First-principles data

low-cristobalite SiO2(101) with 4.9 single silanol groups per square nanometre, reaction O-GaEt2* + O3 → O-GaEt(CH2CH2-OOOH)* (oxidant's insertion; following O-H* + GaEt3 → O-GaEt2* + C2H6; the grafted Ga is bonded to one O and one OH of the surface), 1.63 nm² cell by r2SCAN+rVV10 (remark: not checked against measurements; a higher saddle may lie on the way; a lower path may exist; one determinant describes ozone poorly) → transition-state energy (relative to the separated reactants) -0.22 eV, reverse barrier 2.01 eV
titanium silicon carbide (space group No. 194), hafnium diffusion by exchange with a vacancy, on Si's site, paired with a vacancy of Si by RPBE on r2SCAN geometries (remark: not checked against measurements) → solute-vacancy binding energy (positive if they attract) -0.05 eV
surface-hydroxylated m-ZrO2(-111) (4.5 OH_br/nm²), Zr atom (in C7H11NZr; bonded to N and 5 C, and to 3 O of the surface) of the adsorbed product of the step O-H* + O-Zr(C5H5)(NMe2)2* → (O)2Zr(C5H5)(NMe2)* + HNMe2 (earlier: ZrCp(NMe2)3 binds at O-H and loses NMe2 as HNMe2), coverage 0.75 per nm² by r2SCAN ΔSCF on r2SCAN+rVV10 geometries (remark: its lab check passed, but had no case like this; the product may have lower forms; less sure for a transition metal in a compound) → core-level Zr 3d5/2 binding-energy shift (relative to the substrate's own line) -0.53 eV, initial-state part of the Zr 3d5/2 shift (relative to the substrate's own line) -0.45 eV, final-state (screening) part of the Zr 3d5/2 shift (relative to the substrate's own line) -0.08 eV
otherwise H-covered 4H-SiC(0001) with bilayer steps, reaction SiH3* + H* → SiH2* + H2(g) (elimination from an adsorbed fragment; the group's H leaves with the other site's H) at an atom of a step's edge and a top atom bonded to it (C-SiH3 and Si-H), 2.62 nm² cell by transition-state theory on r2SCAN+rVV10 (remark: not checked against measurements) → log10 of the rate constant of crossing the barrier in s⁻¹ (from the start of the path, 1100 °C) 2.3, log10 of the rate constant of crossing the barrier in s⁻¹ (from the start of the path, 1350 °C) 4.1, log10 of the rate constant of crossing the barrier in s⁻¹ (from the start of the path, 1600 °C) 5.4